{"compound": "Ru(0001)-mediated fragmentation of Al(CH3)* into Al* and CH3*", "method": "r2SCAN+rVV10//rev-vdW-DF2", "remark": "this method puts whole depositions too far uphill", "energy of reaction with all species adsorbed separately [eV]": 0.16}
{"compound": "the reaction TiCpCl* → TiCl* + (Cp)* on N/Ti-terminated TiN(100)", "method": "r2SCAN+rVV10//rev-vdW-DF2", "remark": "this method puts whole depositions too far uphill", "energy of reaction with all species adsorbed separately [eV]": 1.87}
{"compound": "reaction Al(N(CH3)2)(EtCp)* → Al(N(CH3)2)* + (EtCp)* on Al/Co-terminated CoAl(110)", "method": "optB88-vdW//rev-vdW-DF2", "remark": "this method puts whole depositions too far uphill", "energy of reaction with all species adsorbed separately [eV]": -0.18}
{"compound": "reaction Rh(hfac)* → Rh(CF3C(O)CC(CF3)O)* + H* on Rh(211)", "system": "hfac: hexafluoroacetylacetonate", "method": "optB88-vdW//rev-vdW-DF2", "remark": "this method puts whole depositions too far uphill", "energy of reaction with all species adsorbed separately [eV]": 0.10}
{"compound": "CNH2* → CNH* + H* on Co(0001)", "method": "optB88-vdW//rev-vdW-DF2", "remark": "not checked against measurements", "energy of reaction with all species adsorbed separately [eV]": 0.18}
{"compound": "dissociation of adsorbed CH2NH into adsorbed CH2N and an adsorbed H atom on Si-terminated IrSi(011) (axes b < a < c)", "method": "rev-vdW-DF2", "remark": "not checked against measurements", "energy of reaction with all species adsorbed separately [eV]": 0.45}
{"compound": "the reaction CHC* → C2* + H* on Si-terminated tetragonal MoSi2(112)", "method": "r2SCAN+rVV10//rev-vdW-DF2", "remark": "not checked against measurements", "energy of reaction with all species adsorbed separately [eV]": 1.11}
{"compound": "CH3OH* → CH3O* + H* on the Al-terminated Al3Ta(110) surface", "method": "rev-vdW-DF2", "remark": "not checked against measurements", "energy of reaction with all species adsorbed separately [eV]": -0.81}
{"compound": "amorphous Si52N56H16 (a model of Si-rich SiN:H at 13 at.% H concentration)", "system": "reaction Si-N + NH3 → Si-NH2 + H-N of one molecule with one Si-N bond, at one 1.78 Å bond picked as typical, with the attacked Si bonded to 3 N and 1 Si, and the leaving N to 3 Si at angles of 116° and 122° to the bond", "method": "PBE0-D3(BJ) on r2SCAN+rVV10 geometries", "remark": "the same calculation in r2SCAN+rVV10 missed its lab check on reaction energies; the glass is a bond-switching model; the attacked bond doesn't fully break", "reaction energy ΔE referenced to the isolated molecule and the bare glass, negative if favorable [eV]": 1.38}
{"compound": "the reaction Mo(CH3NCH2)(N(CH3)2)* → Mo(N(CH3)2)* + CH3NCH2* on Mo(110)", "method": "r2SCAN+rVV10//rev-vdW-DF2", "remark": "this method puts whole depositions too far uphill", "energy of reaction with all species adsorbed separately [eV]": 0.56}
{"compound": "decomposition of adsorbed Ir(acac)2 to adsorbed Ir(acac) and adsorbed acetylacetonate on Ir(111)", "system": "acac: acetylacetonate", "method": "RPBE//rev-vdW-DF2", "remark": "this method puts whole depositions too far uphill", "energy of reaction with all species adsorbed separately [eV]": -0.38}
{"compound": "the reaction cyclo[C(CH2CH3)(SiI2)CHCHCHCH]* → cyclo[C(CH2CH3)(SiI)CHCHCHCH]* + I* on Ni/Si-terminated NiSi(111)", "method": "RPBE//rev-vdW-DF2", "remark": "not checked against measurements", "energy of reaction with all species adsorbed separately [eV]": -0.60}
{"compound": "otherwise clean Si(001)-(2×1) with one C substituent in the nearest equivalent top site unbonded to the site", "system": "reaction SiH3* → SiH2* + H* (decomposition of an adsorbed fragment; the group's H moves to a surface Si atom that is three or more bonds from its site, and its Si atom bonds to a surface Si atom that is bonded to its site) at the two atoms of one dimer (Si-SiH3 and Si-H), surface supercell of 2.36 nm²", "method": "r2SCAN+rVV10", "remark": "not checked against measurements; a bare dimer is flat rather than buckled in some state", "ΔEr to the product at the lowest-energy site found [eV]": -0.84}
{"compound": "C2H5* → CH3* + CH2* on the Si-terminated ZrSi2(021) surface (c < a < b)", "method": "rev-vdW-DF2", "remark": "not checked against measurements", "energy of reaction with all species adsorbed separately [eV]": -0.13}
{"compound": "amorphous Al2O3 with 7.2×10¹⁴ OH/cm²", "system": "reaction O-H* + MoCp2H2 → O-MoH(C5H5)2* + H2 (MoCp2H2 = bis(cyclopentadienyl)dihydridomolybdenum), supercell area of 1.11 nm²", "method": "ωB97M-V//r2SCAN+rVV10", "remark": "not checked against measurements; one patch of a glass that a learned potential made; the slab has a lower form", "E(separated products) − E(separated reactants) [eV]": 0.04}
{"compound": "otherwise clean Ge(001)-2×1 with in-plane strain ε∥ = +1.5%", "system": "reaction SiH2* → SiH* + H* (decomposition of an adsorbed fragment; the group's H moves to a surface Ge atom that is bonded to its site) bridging neighbouring atoms of two dimers in one row (Ge and Ge), surface supercell of 2.64 nm²", "method": "RPBE//r2SCAN+rVV10", "remark": "not checked against measurements", "ΔEr to the product at the lowest-energy site found [eV]": -0.38}
{"compound": "AlN(0001), with OH on three in four of the top Al atoms and H2O on the rest", "system": "etch step *Al + *OH + HF(g) + NH3(g) → *Al-F + H2O(g) + NH3(g) (HF turning OH into H2O, with NH3 as the proton's relay), 1.00 nm² cell", "method": "r2SCAN+rVV10", "remark": "not checked against measurements; other bonds change too; the polar slab has an unscreened field; the surface is metastable, as it has a lower form", "net energy change from isolated reactants to isolated products [eV]": -0.29, "reaction energy from separated reactants to adsorbed products [eV]": -1.74}
{"compound": "borophosphosilicate glass (BPSG) with 3 B and 2 P atoms per 14 Si atoms (Si28B6P4O75 cell)", "system": "reaction B-O + H2O → B-OH + H-O of one molecule with one B-O bond, attack on B in one BO3 unit, breaking a representative 1.37 Å bond to the O that bridges 1 B and 1 Si at 138°", "method": "r2SCAN on r2SCAN+rVV10 geometries", "remark": "the same calculation in r2SCAN+rVV10 missed its lab check on reaction energies; the glass is a bond-switching model", "reaction energy ΔE referenced to the isolated molecule and the bare glass, negative if favorable [eV]": -0.05}
{"compound": "H abstraction from adsorbed AlH2(N(CH3)3), giving AlH(N(CH3)3)* + H*, on Al-terminated Al3Ti(110)", "method": "optB88-vdW//rev-vdW-DF2", "remark": "this method puts whole depositions too far uphill", "energy of reaction with all species adsorbed separately [eV]": 0.22}
{"compound": "SiClI* ⟶ SiI* + Cl* at the Si-terminated (011) facet of RhSi (MnP structure type, lattice constants b < a < c)", "method": "r2SCAN+rVV10//rev-vdW-DF2", "remark": "not checked against measurements", "energy of reaction with all species adsorbed separately [eV]": 0.05}
{"compound": "bare W(110)", "system": "reaction Mo(cht)(CO)3 → Mo(cht)(CO)2* + CO* (Mo(cht)(CO)3 = tricarbonyl(cycloheptatriene)molybdenum) at a full inhibitor layer of 3-hexyne (bound by hexyne → C6H9* + ½ H2; 3.4 per nm²), less one molecule per cell,, 1.48 nm² cell", "method": "r2SCAN+rVV10", "remark": "not checked against measurements; a spectator ligand has slipped on or left its metal", "reaction energy to the adsorbed products, relative to the separated reactants [eV]": -2.94}
{"compound": "amorphous MoO3 with 4.1 OH per nm² (a model of molybdenum's native oxide)", "system": "reaction Hf(NMe2)4 → Hf(NMe2)3* + NMe2* (Hf(NMe2)4 = tetrakis(dimethylamido)hafnium) at a full inhibitor layer of ethanol (bound by EtOH + OH* → C2H5O* + H2O; 3.4 per nm²), less one molecule per cell,, 1.46 nm² cell", "method": "r2SCAN+rVV10", "remark": "not checked against measurements; a structure isn't fully relaxed; one patch of a glass that a learned potential made; other bonds change too", "reaction energy to the adsorbed products, relative to the separated reactants [eV]": -2.39}
{"compound": "CH3Cl* dissociation into CH3* + Cl* on ScSi(010) (Sc/Si termination, c < a < b setting)", "method": "RPBE//rev-vdW-DF2", "remark": "not checked against measurements; the program warned about an electronic state", "energy of reaction with all species adsorbed separately [eV]": -2.58}
{"compound": "CCCC(CF2)O(ads) → CCCC(CF)O(ads) + F(ads) on Al-terminated θ-phase CuAl2(001)", "method": "optB88-vdW//rev-vdW-DF2", "remark": "not checked against measurements; the surface itself rearranges", "energy of reaction with all species adsorbed separately [eV]": -1.71}
{"compound": "clean Cu(111) surface", "system": "reaction SiMe2(tBu)(NMe2) → SiMe2(tBu)* + NMe2* (SiMe2(tBu)(NMe2) = (tert-butyl)(dimethylamino)dimethylsilane), supercell area of 0.88 nm²", "method": "r2SCAN+rVV10", "remark": "not checked against measurements", "reaction energy to the adsorbed products, relative to the separated reactants [eV]": -0.52}
{"compound": "the reaction CHCCHCC* → CCCHCC* + H* on Al/Ni-terminated NiAl(110)", "method": "RPBE//rev-vdW-DF2", "remark": "not checked against measurements", "energy of reaction with all species adsorbed separately [eV]": 0.36}
{"compound": "SiClI2* → SiClI* + I* on Ru/Si-terminated RuSi(110) with the CsCl structure", "method": "optB88-vdW//rev-vdW-DF2", "remark": "not checked against measurements", "energy of reaction with all species adsorbed separately [eV]": 0.09}
{"compound": "a-InGaZnO4 surface, OH coverage 6.9 nm⁻²", "system": "reaction O-H* + O-Hf(NEtMe)3* → (O)2Hf(NEtMe)2* + HNEtMe (later ligand exchange; following O-H* + Hf(NEtMe)4 → O-Hf(NEtMe)3* + HNEtMe; the grafted Hf is bonded to two O of the surface), surface supercell of 1.16 nm²", "method": "RPBE//r2SCAN+rVV10", "remark": "not checked against measurements; may be largely strain; one patch of a glass that a learned potential made", "energy of reaction to the adsorbed products (desorption not included) [eV]": 0.77}
{"compound": "surface reaction AlH3F_ads → AlH2F_ads + H_ads on RhAl(110), Al/Rh termination", "method": "rev-vdW-DF2", "remark": "this method puts whole depositions too far uphill", "energy of reaction with all species adsorbed separately [eV]": -0.31}
{"compound": "amorphous SiO2 with 4.1×10¹⁴ OH/cm²", "system": "reaction O-H* + HfCp(NMe2)3 → O-Hf(C5H5)(NMe2)2* + HNMe2 (HfCp(NMe2)3 = (cyclopentadienyl)tris(dimethylamido)hafnium) at a full inhibitor layer of pivalic acid (bound by tBuCOOH + OH* → C5H9O2* + H2O; 2.8 per nm²), less one molecule per cell,, supercell area of 1.45 nm²", "method": "HSE06-D3(BJ)//r2SCAN+rVV10", "remark": "not checked against measurements; one patch of a glass that a learned potential made; the slab has a lower form", "reaction energy to the adsorbed products, relative to the separated reactants [eV]": -0.34}
{"compound": "otherwise clean silicon (001)-(2×1) surface", "system": "reaction SiH2* → SiH* + H* (decomposition of an adsorbed fragment; the group's H moves to a surface Si atom that is bonded to its site) bridging neighbouring atoms of two dimers in one row (Si and Ge), surface supercell of 2.36 nm²", "method": "rev-vdW-DF2//r2SCAN+rVV10", "remark": "not checked against measurements", "ΔEr to the product at the lowest-energy site found [eV]": -0.63}
{"compound": "reaction Ti(Cp)* + H* → Ti* + CpH* on Al-terminated γ-TiAl(110)", "method": "optB88-vdW//rev-vdW-DF2", "remark": "this method puts whole depositions too far uphill", "energy of reaction with all species adsorbed separately [eV]": 2.67}